First-principles data

crystal	space group	system	theory	remark	result
RuCp2 adsorbed on bare Ag(111)	-	coverage 0.87 per nm², intact	rev-vdW-DF2	the same calculation in r2SCAN+rVV10 missed its lab check	adsorbate binding energy E_b (more negative = stronger binding) -0.53 eV
orthorhombic O3PbZr	Pbam, no. 55	Na_i	r²SCAN	this charge state isn't settled	closest sodium–oxygen distance, charge state -1 2.18 Å
indium zinc oxide (amorphous, 5 In per 1 Zn)	-	O atom (bonded to 3 In at 2.06 to 2.15 Å), defect-free, quenched sample 3	LAK on r2SCAN geometries	such values missed their lab check; a learned potential made the glass	¹⁷O NMR quadrupolar coupling parameter C_Q 4.74 MHz
gaseous Pd(OH)(dmap)	-	name: (1-dimethylamino-2-propoxo)(hydroxo)palladium	ωB97M-V without VV10//ωB97X-D3(BJ)	-	molecular dipole moment 4.59 D
baddeleyite (O2Zr)	-	vanadium on the Zr site, in its lowest form at each charge	DD-r2SCAN	not checked against measurements	algebraically smallest eigenvalue of P_ij, the elastic dipole tensor, in the +1 charge state with E_F at the valence-band edge (positive if the crystal expands) -15.7 eV; intermediate principal value of the force dipole tensor (elastic dipole, positive for dilation of the crystal) in the +1 charge state, E_F at the valence band top -6.1 eV; elastic dipole tensor, max. principal value (q = +1, E_F at VBM, > 0 for expansion) 3.8 eV
P21/c Hf0.75Zr0.25O2 with 6.25% of the cations replaced by Gd, charge-balanced by O vacancies at 1.56% site concentration	-	stress-free, one quasi-random Hf23Zr7Gd2O63 cell	r²SCAN	-	average low-frequency dielectric constant at constant strain 18.1; ε_min^S (static, smallest principal value) 15.4; intermediate principal value of the clamped static dielectric tensor 18.6; highest principal static k value at fixed strain 20.2
bare RuO2(110)	-	etch step *OH + *OH → *O + H2O(g) (H2O forming from OH and a neighbouring OH; once the site has reacted with 2 HF), 1.18 nm² cell	rev-vdW-DF2//r2SCAN+rVV10	not checked against measurements; a better way to the gas may need less; its electronic state is in doubt; other bonds change too; r2SCAN+rVV10's magnetism here may be an artefact	product desorption energy 2.08 eV
gaseous SnC2H6S, the monomer of Sn3(Me)6S3	-	from the crystal with space group P21/c, 8 formula units per primitive cell	rev-vdW-DF2	-	lowest harmonic wavenumber 49 cm-1
O3≡Si• dangling bond near the SiO2/Si0.75Ge0.25(110) interface, with the Si0.75Ge0.25 pseudomorphically strained to Si	-	4.3 Å into the amorphous SiO2 from interface 2, total charge 0, reaction: Si-Cl + H2O → Si-OH + HCl	HSE06	one path at one site in one model; an end point may not be fully relaxed; the path dips below its start; not checked against measurements	E_a (forward) 1.02 eV; energy of the final state relative to the initial state 0.53 eV
interstitial K near the interface of Si4O5N2 on Si(001)	-	0.3 Å into the Si from interface 2, bonded to 1 H + 2 N + 6 O at charge +1, bonded to 1 H + 2 N + 2 O + 2 Si at charge -1, Fermi level at the VBM of Si, against bcc K	r²SCAN	one site in one model; its depth differs with its charge; not checked against measurements	E_form(q = +1) 0.06 eV
HfSiO4 in the amorphous state	-	reaction Hf-O + HBr → Hf-Br + H-O of one molecule with one Hf-O bond, at one 1.99 Å bond picked for a low transition state, with the attacked Hf bonded to 5 O, and the leaving O to 1 Si and 1 Hf at an angle of 109° to the bond	transition-state theory on r2SCAN+rVV10	not checked against measurements; a learned potential made the glass; may be several orders of magnitude too high; the search is unsure in glasses with a metal; the attacked bond doesn't fully break; no tunnelling or back reaction	log₁₀ k (k in s⁻¹, from the reactant complex, 25 °C) 8.2; log10 of the rate in s⁻¹, normalized per bond, at the equilibrium gas loading for 1 bar and 25 °C 8.1
initially bare Si(111)-(2×2) adatom–rest-atom surface after adsorption of 0.7 HCl per nm²	-	1.53 nm² cell	r2SCAN+rVV10	a rebuilt layer, which a real surface needn't reach; this method missed its lab check on level shifts	vacuum level shift relative to the unmodified surface, referenced to the electrostatic potential deep in the slab 0.05 eV
bixbyite-phase In2O3(111) after hydroxylation, with 3.4 OH/nm² in bridging positions	-	surface In atom (bonded to 5 O, and to N of the adsorbate; 1.3 Å below the adsorbate-free surface's top heavy atom; one of 2 alike) beside the adsorbed product of the step OH* + NH3 → NH2* + H2O, coverage 0.56 per nm²	r2SCAN+rVV10	the product may have lower forms	shortest In–O bond length 2.16 Å; maximum In–O bond length 2.30 Å; interatomic distance of the In-N bond (substrate to adsorbate) 2.31 Å
orthorhombic CMo2	Pbcn, no. 60	vacancy-mediated Re diffusion, on Mo's site, paired with a vacancy of Mo, axes a < c < b, rich limits set by the pure elements or spontaneous vacancies, ignoring other compounds	r²SCAN	this method missed its lab check; diffusion in real samples may be far faster	activation energy of diffusion with equilibrium vacancies, Mo-rich 5.06 eV; activation energy of diffusion with equilibrium vacancies, C-rich 4.80 eV
initially bare NbN(100), after adsorbing 5.2 H per nm²	-	0.78 nm² cell	RPBE//r2SCAN+rVV10	a rebuilt layer, which a real surface needn't reach	work function Φ 3.28 eV; shift in work function (ΔΦ) caused by the surface modification 0.28 eV
clean (110) surface of tantalum	-	C atom (in C14H17Ru; bonded to H, 2 C and Ru; one of 4 alike) of reacted Ru(EtCp)2 (split into C14H17Ru (on Ta) and H (on Ta)), coverage 0.81 per nm²	r2SCAN+rVV10	other products may be lower	C–H bond length 1.08 Å; minimum C–C bond length 1.40 Å; largest bonded C–C distance 1.42 Å; C–Ru bond length 2.43 Å; z coordinate relative to the highest non-hydrogen atom of the slab without adsorbate 4.3 Å
α-Al2O3	-	nearest-neighbor Ca_Al–V_O pair, charge 0, spin 1/2, about C1 symmetry, nucleus: Al with 5 O at 1.76 to 1.98 Å, 3.79 Å from the atom with the most spin	DD-PBE0 on HSE06 geometries	the isotropic part lacks core polarization	isotropic component of the aluminum-27 hyperfine interaction 28.2 MHz; ²⁷Al anisotropic hyperfine constant b (A∥ = a + 2b) 4.97 MHz
CH2N* dissociation to HCN* + H* on the CoSi2(110) surface exposing both Co and Si	-	-	optB88-vdW//rev-vdW-DF2	the same calculation in rev-vdW-DF2 missed its lab check	transition-state energy relative to the adsorbed reactant 1.18 eV
amorphous phase of In-Ga-Zn-O with 2:3:1 cation stoichiometry	-	O atom (neighbours Ga at 1.84 Å (which has 5 O), Ga at 1.84 Å (4 O)), defect-free, quenched sample 7, 1 eV broadening, energy scale calibrated to ZnO's measured peak	r2SCAN with a full core hole	such values missed their lab check; a learned potential made the glass	E_onset (O K-edge, σ = 0.25 Mb) 531.65 eV; E_centroid (O K-edge XAS, 528–548 eV) 538.54 eV; position of the 1st of 4 absorption peaks at the O K edge 533.7 eV; O K-edge XAS peak position (peak 2 of 4) 537.9 eV; position of the 3rd of 4 oxygen K-edge X-ray absorption peaks 540.3 eV; oxygen K-edge absorption peak energy (4th of 4 peaks) 545.8 eV
Au2 supported on trimethylsilylated α-cristobalite SiO2(101) with OSiMe3 and OH surface densities of 2.4 and 2.4 nm⁻², respectively	-	lowest form found, unreacted with the surface	HSE06+D3(BJ)//r2SCAN+rVV10	the same calculation in r2SCAN+rVV10 missed its lab check; may include a change of the surface itself; an atom lies within the surface	per-atom dissociation energy of the supported cluster into isolated adatoms 1.31 eV; reaction energy for cluster(N) → cluster(N−1) + isolated adatom, all adsorbed 2.63 eV; energy released per atom on forming the adsorbed cluster from free gas-phase atoms (positive if exothermic) 1.83 eV
bilayer of α-In2Se3-type Al2Se3 (fourfold side up) on α-In2Se3-type Al2Se3 (fourfold side down) in AbBcA CaBbC stacking	-	sites lettered from the bottom, anions in capitals	optB86b-vdW	not checked against measurements; sensitive to the choice of valence shells	E − E(AbBcA BcAaB) 10.09 meV per unit cell; interlayer distance between facing atomic planes 3.274 Å
cubic Cu2O	Pn-3m, no. 224	H_i, charge +1, Cs symmetry, local vibrational mode: the 3rd highest of 6 found about its light atoms, a bend or wag of H across its bond to O	r²SCAN	the structure may be metastable in r2SCAN	harmonic frequency ω 852 cm-1; ω_harm (¹⁶O→¹⁸O, one O at 0.98 Å from defect H) 849 cm-1
Fe-doped 2H-MoS2 (P63/mmc) with 4.17% of Mo sites substituted (7.7×10²⁰ cm⁻³)	-	bulk layered crystal, periodic array of neutral dopants, at the undoped r2SCAN+rVV10 lattice, site symmetry mm2, no spin-orbit coupling	LAK on r2SCAN+rVV10 geometries	not checked against measurements; another form is close in energy, and other methods may prefer it; other states lie between the host-like edges	calculated doping-induced change in the separation of the host-like conduction and valence band edges 0.021 eV
amorphous In-Ga-Zn oxide (In:Ga:Zn = 1:4:1)	-	O atom (bonded to 3 Ga; 3.28 Å from the defect) at an O vacancy (charge +2; the missing O was bonded to 3 In and 1 Ga; nearest metals In at 2.4 Å, In at 2.5 Å, In at 2.5 Å, Ga at 2.5 Å and Ga at 3.2 Å)	r²SCAN	not checked against measurements; a learned potential made the glass; includes a lasting rearrangement of the glass; without the cell's charged background, about 0.2 eV higher per unit of positive charge; with the core hole its sign may differ	initial-state O 1s core-level binding energy shift relative to the O average in the defect-free film 0.47 eV; initial-state O 1s core-level binding energy shift relative to the same atom in the defect-free structure -0.09 eV